First-principles data

r2SCAN gives an H atom (of a hydroxyl; nearest O at 0.983 and 1.90 Å; its O has Ga at 1.98 Å (which has 5 O), Zn at 2.08 Å (5 O), Zn at 2.25 Å (5 O)) at interstitial H (charge +1; as a hydroxyl; nearest metals Zn at 2.5 Å, Ga at 2.5 Å, Zn at 2.5 Å, Zn at 2.6 Å and Ga at 2.8 Å) in Ga-Zn-O in the amorphous phase (Ga:Zn at. ratio 1:1) (remark: such values missed their lab check, which had only other elements; a learned potential made the glass; includes a lasting rearrangement of the glass) a ²H quadrupole coupling constant C_Q of 0.241 MHz and an EFG asymmetry parameter η of 0.03.